Computed values

crystal  space group  system  functional  remark  result
hexagonal SiC  P63mc, #186  one In atom replacing one Si atom at the (5,3)-type triple Shockley SF on (0001), 4H polytype, Zhdanov stacking sequence running towards the silicon face, in the -1 charge state  HSE06 on r2SCAN geometries (VASP)  not checked against measurements; uncertain by about 0.01 eV from the potential step across the fault  segregation energy (on the site nearest the fault plane, negative if bound, from the bulk's hexagonal site, from the side of the polar fault on which the guest's energy is lower) 0.142 eV; segregation energy (on the lowest site near the fault, negative if bound, from the bulk's hexagonal site, from the side of the polar fault on which the guest's energy is lower) 0.058 eV
cubic RuAl  Pm-3m, #221  Sc_Ru at the unstable stacking fault (USF) of the [001](110) slip system  DFT-r2SCAN  not checked against measurements; the reference site may not be converged; this method probably overstates the magnetism; the straight path's top, though a path that relaxes sideways is lower  ΔE_seg (site adjacent to the fault plane, nearest position, negative = segregation favored) -0.507 eV
hexagonal Ru  P63/mmc, #194  substitutional Rh on the Ru site at the maximum of the generalized stacking fault energy (GSFE) curve for 1/3[1-100] slip on the (0001) plane  RPBE on r2SCAN geometries  not checked against measurements; the reference site may not be converged  ΔE_seg (site adjacent to the fault plane, nearest position, negative = segregation favored) -0.170 eV
cubic AlAs  F-43m, #216  germanium replacing arsenic at the intrinsic stacking fault on the (111) plane, charge state -1  PBEsol on r2SCAN geometries  not checked against measurements  dopant segregation energy at the site closest to the fault plane, taken from the side of the polar fault with the lower dopant energy, negative values meaning segregation is favored 0.019 eV; minimum segregation energy over sites near the planar fault, for the side of the polar fault on which the defect has the lower energy, negative if bound to the fault -0.002 eV
cubic Cu  Fm-3m, #225  substitutional Os on the Cu site at the maximum of the generalized stacking fault energy (GSFE) curve for 1/6[11-2] slip on the (111) plane  PBEsol on r2SCAN geometries  not checked against measurements  ΔE_seg (site adjacent to the fault plane, nearest position, negative = segregation favored) 0.028 eV; segregation energy at the lowest-energy site near the fault (negative = bound) -0.010 eV
cubic Ag  Fm-3m, #225  substitutional S on the Ag site at the maximum of the generalized stacking fault energy (GSFE) curve for 1/6[11-2] slip on the (111) plane  DFT-r2SCAN  not checked against measurements  ΔE_seg (site adjacent to the fault plane, nearest position, negative = segregation favored) -0.082 eV; change in fault energy per 1% of sites, estimated for a dilute random solid solution -3.7 mJ/m²
cubic Si  Fd-3m, #227  zirconium replacing silicon at the intrinsic stacking fault on the (111) plane, charge state 0  PBEsol on rescaled r2SCAN geometries (VASP)  not checked against measurements; a lower structure may be missing  ΔE_seg (site adjacent to the fault plane, nearest position, negative = segregation favored) -0.554 eV; segregation energy at the lowest-energy site near the fault (negative = bound) -0.555 eV
cubic GaP  F-43m, #216  boron on a gallium site at an antiphase domain boundary lying on (110), with an in-plane translation away from the ideal structure, q = 0  PBEsol on rescaled r2SCAN geometries (VASP)  not checked against measurements; the reference site may not be converged  ΔE_seg (site adjacent to the fault plane, nearest position, negative = segregation favored) -0.131 eV
hexagonal Ti  P63/mmc, #194  substitutional Fe solute on the Ti site at the (0001) deformation fault (I2)  RPBE on r2SCAN geometries  not checked against measurements  ΔE_seg (site adjacent to the fault plane, nearest position, negative = segregation favored) -0.158 eV
Rh  Fm-3m  Cd on Rh's site at the coherent twin boundary on (111)  DFT-r2SCAN  not checked against measurements  ΔE_seg (site adjacent to the fault plane, nearest position, negative = segregation favored) -0.070 eV
hexagonal AlN  P63mc, #186  titanium on an aluminum site at an I1-type (0001) stacking fault, charge state +1  PBEsol on r2SCAN geometries  not checked against measurements  dopant segregation energy at the site closest to the fault plane, taken from the side of the polar fault with the lower dopant energy, negative values meaning segregation is favored 0.058 eV; minimum segregation energy over sites near the planar fault, for the side of the polar fault on which the defect has the lower energy, negative if bound to the fault 0.015 eV
cubic Pt  Fm-3m, #225  Zn replacing Pt at the coherent twin interface with (111) twin plane  DFT-r2SCAN  not checked against measurements  ΔE_seg (site adjacent to the fault plane, nearest position, negative = segregation favored) 0.031 eV; segregation energy at the lowest-energy site near the fault (negative = bound) -0.017 eV